First-principles data

At the PBEsol ΔSCF on r2SCAN+rVV10 geometries level, a surface Al atom (bonded to 6 O; 1.6 Å below the adsorbate-free surface's top heavy atom) beside reacted HF (split into F (on Al) and H (on O)) on hydroxylated (1-102)-oriented α-Al2O3 slab with 4.1 singly coordinated and 4.1 bridging OH groups per nm² (0.82 nm⁻² coverage) (remark: its lab check passed, but had no case like this; other products may be lower) shows an aluminum 2p3/2 core-electron binding energy shift (ΔCEBE) from the same level in the substrate of 0.24 eV. According to r2SCAN on HSE06 geometries, B on Ga's site next to Mn on Ga's site in wurtzite GaN (P63mc) (charge +2, spin 1, about Cs symmetry, nucleus: N with 1 Mn at 1.69 Å and 2 Ga at 2.00 Å, 1.69 Å from the atom with the most spin) (remark: in a test radical the isotropic part was over 25% off the all-electron value) has an isotropic part of the nitrogen-14 hyperfine tensor of -1.62 MHz and a dipolar hyperfine coupling T of ¹⁴N (A∥ = A_iso + 2T) of -1.70 MHz. At the transition-state theory with Eckart tunneling on ωB97M-V//ωB97X-D3(BJ) level, the abstraction reaction Ga(C2H5)3 + Br → Ga(CH3CH)(C2H5)2 + HBr in the gas phase (remark: a lower saddle may exist; the pair may be trapped as a complex) shows a log10 k at 100 °C (high-pressure limit, k in cm³ molecule⁻¹ s⁻¹) of -13.9, a log10 k at 200 °C (high-pressure limit, k in cm³ molecule⁻¹ s⁻¹) of -13.2, a log10 k at 300 °C (high-pressure limit, k in cm³ molecule⁻¹ s⁻¹) of -12.8 and a log10 k at 400 °C (high-pressure limit, k in cm³ molecule⁻¹ s⁻¹) of -12.4. According to ωB97X-D3(BJ), the abstraction reaction Ta(CH3)3Cl2 + GeH3 → Ta(CH3)3Cl + GeH3Cl in the gas phase has a Ta Hirshfeld charge (first product) of 0.62 e, a Ge-Cl distance (new bond, second product) of 2.15 Å, a Ge–Cl Mayer bond order in the second product (new bond) of 1.01 and a Hirshfeld charge on Ge in the second product of 0.33 e. According to r2SCAN with half a core hole, an O atom (neighbours Ga at 1.85 Å (which has 5 O), Ga at 1.90 Å (5 O), Ga at 1.91 Å (5 O)) in low-density amorphous structure of InGaZnO4 at 4.75 grams per cubic centimetre (pristine, quenched model 5, 1 eV broadening, energies calibrated against the measured ZnO peak) (remark: such values missed their lab check; a learned potential made the glass) has an O K-edge XANES onset energy at σ = 0.25 Mb of 533.07 eV, an E_centroid (O K-edge XAS, 528–548 eV) of 539.54 eV, an E_peak (O K-edge XAS, peak 1 of 3) of 536.5 eV, an O K-edge absorption peak energy (2nd of 3 peaks) of 540.7 eV and a hν at O K-edge XAS peak 3 of 3 of 546.4 eV. At the GGA-PBEsol level, the band of the symmetric C-H stretch of CH3 bonded to C (4 modes per cell) at the reacting site after the step Hf(NEtMe)4 → Hf(NEtMe)3* + NEtMe* on bare Ge(100), with buckled dimers (p(2×2)) (1.3 nm² cell) (remark: not checked against measurements; another conformer than in r2SCAN+rVV10; the product may have lower forms; rough, from few k-points) shows a sum of the two in-plane components of the infrared intensity per cell of 88 km/mol. According to r2SCAN+rVV10 with HSE06 band edges, a vanadium atom occupying an arsenic lattice site in As2Se3 (C2/m) (4i lattice site, nearest-neighbour shell of 6 Se atoms, mean separation 2.68 Å) (remark: a further charge may be stable; this method missed its lab check) has a most positive stable charge state of 1 e. According to DD-r2SCAN, a rhenium atom occupying a silicon lattice site in zinc-blende SiGe (ordered alloy, lowest-energy configuration for each charge state) (remark: not checked against measurements) has a P_min (q = 0), lowest principal value of the elastic dipole tensor Pij (P > 0 for expansion) of 1.4 eV, a middle principal value of the elastic dipole tensor Pij at q = 0 (positive = expands the crystal) of 1.4 eV and a maximum eigenvalue of the elastic dipole tensor Pij for q = 0 (positive = expansive) of 2.8 eV. At the r2SCAN meta-GGA level, a silver atom occupying a zirconium lattice site in baddeleyite (ZrO2) (total magnetic moment 0 μB for q = +1 and 1 μB for q = 0) (remark: the same atoms are lower as another defect; the spin is unsure; one charge is never the lowest (negative U); such energies were too low in their lab check) shows a vertical photoluminescence energy for electron capture at charge +1 of 1.82 eV. At the HSE06 hybrid DFT level, a carbon–gallium defect pair (C_{O}–Ga_{In}) in cubic In2O3 (charge +3, spin 1/2, on the In site with 6 O at a mean 2.19 Å, about C1 symmetry, nucleus: C with 2 O at 1.27 Å and 1 Ga at 1.91 Å, part of the defect, 4.35 Å from the atom with the most spin) (remark: probably depends on the cell's size) shows a ¹³C Fermi contact term a of 14.3 MHz, a ¹³C anisotropic hyperfine parameter b (A∥ = a + 2b) of 2.67 MHz, a local spin population from Voronoi analysis of 0.025 electrons, a local s-channel spin population (PAW-sphere projection) of 0.002 electrons and a p contribution to the site's PAW-sphere spin magnetisation of 0.010 electrons. At the DFT-LDA level, an antiparallel bilayer of CdI2-type ZnCl2 in AbC AcB stacking (sites lettered from the bottom, anions in capitals) (remark: not checked against measurements) shows a VBM relative to the vacuum level above of -7.782 eV and an E_CBM − E_vac (top side) of -3.332 eV. At the LAK ΔSCF on r2SCAN geometries level, the amorphous oxide of Ga and Zn in the atomic ratio 5:1 (melt-quench model no. 4, without defects) (remark: such values missed their lab check; a learned potential made the glass) shows a shift in the mean binding-energy separation (O 1s minus Ga 2p) with respect to crystalline β-Ga2O3 of -0.07 eV and a mean O 1s − Zn 2p core-level binding energy difference minus that of crystalline ZnO of -0.18 eV. At the r2SCAN meta-GGA level, an O atom (bonded to 2 In and 2 Ga; 3.86 Å from the defect) at interstitial H (charge -1; as H on metal; nearest metals In at 1.8 Å, Ga at 2.2 Å, Ga at 2.5 Å, Ga at 2.7 Å and In at 2.8 Å) in amorphous In-Ga-Zn oxide (In:Ga:Zn = 1:4:1) (remark: such values missed their lab check; a learned potential made the glass; usually not the lowest form at this charge; includes a lasting rearrangement of the glass) shows a ¹⁷O quadrupolar coupling constant C_Q of 4.28 MHz and an asymmetry parameter η of the electric field gradient tensor of 0.35. According to r2SCAN molecular dynamics, the recoil ejection of F from the surface of F/Mo(100) at a coverage of 5.1 atoms/nm² (6.045 eV F recoil perpendicular to and away from the surface, outermost site, 2 F–Mo surface bonds, cell area 0.79 nm², 0 K, one run) (remark: the fragment may still share charge with the slab where its flight was stopped) has a highest force resisting the escape of F from the surface of 2.75 eV/Å, an upward displacement of the F atom at maximum force of 0.63 Å, a trajectory angle to the surface normal upon detachment of the fluorine of 0 deg, an E∥ of F as it clears the surface of 0.00 eV, a lattice kinetic energy as the departing F atom clears the slab of 0.09 eV and a Δr_max of the slab atoms as the ejected F comes clear of 0.07 Å. According to PBEsol on HSE06 geometries, a lead atom occupying a silicon lattice site in beta-Si3N4 (P63/m) (charge -1, spin 1/2, about Cs symmetry, nucleus: Pb with 4 N at 2.12 to 2.15 Å, part of the defect and with the most spin) (remark: this charge is never the stable one; the isotropic part lacks core polarization) has a ²⁰⁷Pb isotropic hyperfine constant A_iso of 30543 MHz and an anisotropic ²⁰⁷Pb hyperfine constant b (A∥ = a + 2b) of -17.4 MHz. At the HSE06 on r2SCAN geometries level, an O atom (bonded to 1 In, 1 Ga and 2 Zn; 3.31 Å from the defect) at interstitial H (charge -1; as a hydroxyl; nearest metals Ga at 2.3 Å, Zn at 2.4 Å, In at 2.7 Å, Zn at 2.8 Å and In at 2.9 Å) in a-In–Ga–Zn–O with cation ratio In:Ga:Zn = 5:1:3 (remark: such values missed their lab check; a learned potential made the glass; it may ionize in a larger cell; metals trap two of the electrons, and in HSE06 such forms are almost never as stable as charge +1; includes a lasting rearrangement of the glass) shows a ¹⁷O quadrupolar coupling constant C_Q of 1.47 MHz. At the HSE06 hybrid DFT level, the palladium interstitial in Ge4SeS3 (P-1) (atomically ordered alloy) shows a nearest-neighbor Pd-S distance (charge state +2) of 2.36 Å, a nearest-neighbor Pd-S distance (charge state +1) of 2.34 Å and a nearest-neighbor Pd-S distance (charge state 0) of 2.29 Å. At the r2SCAN meta-GGA level, GB diffusion of F in fcc Ir, Σ9 (221)[1-10] symmetric tilt boundary (remark: this method missed its lab check) shows an energy of substitutional F above the most favourable F configuration there of 0.00 eV, an energy of the F–vacancy complex on Ir sites above the most stable F configuration there of 1.09 eV and an energy difference between interstitial F and the most stable state of F there of 1.23 eV. At the r2SCAN on r2SCAN+rVV10 geometries level, a C atom (bonded to H and 3 F) of intact adsorbed CHF3 on clean (-111)-oriented monoclinic HfO2 surface (0.76 nm⁻² coverage) shows a Q_Bader of C (ground state) of 1.72 e. According to detailed balance with unit sticking on optB88-vdW//rev-vdW-DF2, atomic F adsorbed on Rh(100) (remark: the same calculation in rev-vdW-DF2 missed its lab check on binding energies) has a log₁₀ of the desorption rate coefficient in s⁻¹ at 200 °C of -27.9, a log₁₀ of the desorption rate coefficient in s⁻¹ at 300 °C of -20.5 and a log₁₀ of the desorption rate coefficient in s⁻¹ at 400 °C of -15.3. At the PBEsol on rescaled r2SCAN geometries level, a freestanding 0.66 nm thick membrane with (112) surface orientation, made of NbP (I41md) (6-atomic-layer slab with inequivalent surfaces, ordered O overlayer adsorbed on the Nb-terminated top at a coverage of 3.4 atoms nm⁻², current in the [1-10] direction at 300 K) (remark: not checked against measurements; for the clean film: functionals differ widely on its moments) shows a ballistic conductance relative to the clean film along the same crystal direction of 0.431. According to ωB97X-D3(BJ), the insertion reaction CrO2Cl2 + SiF2 → CrO2(SiClF2)Cl in the gas phase has a ΔS‡ (298 K, 1 bar, singlet path, vs. separated reactants) of -153.5 J/(mol K) and a ZPVE term in the enthalpy barrier for the singlet channel with respect to infinitely separated reactants of 2.5 kJ/mol. At the RPBE//rev-vdW-DF2 level, cleavage of SiH3CH3* into SiH2CH3* and H* on CoSi(100) with Co/Si termination and 1.9 preadsorbed Cp per nm² (slab area 1.56 × 10⁻¹⁴ cm² per cell) (remark: not checked against measurements; it may split as it lands) shows a ΔE_rxn (species adsorbed separately) of -0.17 eV. According to LC-ωPBE-D3(BJ)/SMD//B3LYP-D4, the aqueous cleavage of the Si-Si bond of SiH2(SiH3)-SiH3 (a cluster model of silicon) by F⁻ (4 further explicit waters, etchant at 1 mol/L, associative path) (remark: this method missed its lab check; the change with temperature is unreliable) has a log10(k_Eyring/s⁻¹) per bond at 80 °C with 1 mol/L etchant of -6.4.